Computed values

An In atom (bonded to 6 O at 2.08 to 2.28 Å) in amorphous In-Ga-Zn-O (In:Ga:Zn = 3:2:1) (defect-free, melt-quenched sample 8) was studied in r2SCAN with semicore states (remark: such values missed their lab check, which had only other elements; a learned potential made the glass), where its ¹¹⁵In quadrupole coupling C_Q (eQV_zz/h) equals 202 MHz.

Within PBEsol, aluminum diffusing interstitially in α-quartz GeO2 (path: the lowest for long-range travel along one line, charge +3) (remark: a rival form or path lies close; not checked against measurements) is found to have a migration volume (positive if pressure raises the barrier) of -2.2 Å^3, a dE_m/dε for in-plane biaxial strain, (001) plane (ε > 0 in tension) of -1 meV/%, a min. dE_m/dε over orientations (uniaxial stress ∥ [100], tensile ε > 0) of -13 meV/% and a (∂E_m/∂ε)_max over orientations, uniaxial stress along [100], tension positive of 13 meV/%.

Within RPBE on r2SCAN geometries, vacancy-assisted bismuth migration in orthorhombic Ni2Si (space group Pnma) (solute Bi substituted for Ni plus an Ni vacancy as the starting pair, whose minimum-energy configuration has Bi on the Si site, b < a < c, rich conditions bounded by the pure elements or by vacancies forming spontaneously, ignoring competing phases) (remark: the same calculation in r2SCAN missed its lab check; an upper bound; diffusion in real samples may be far faster) is found to have an activation energy of diffusion with equilibrium vacancies, Ni-rich of 1.78 eV and an activation energy of diffusion with equilibrium vacancies, Si-rich of 1.01 eV.

the reaction NiCp2* → Ni(cyclo[CCHCHCHCH])(Cp)* + H* on Ni/Si-terminated NiSi(111) precovered with 2.6 N(CH3)2 per nm² (simulation cell of 1.54 nm² in the surface plane) was studied in rev-vdW-DF2 (remark: this method missed its lab check on clean surfaces' barriers; any barrier to entering the layer is left out), where its E_a,app (from the gas-phase reactant) equals -0.38 eV.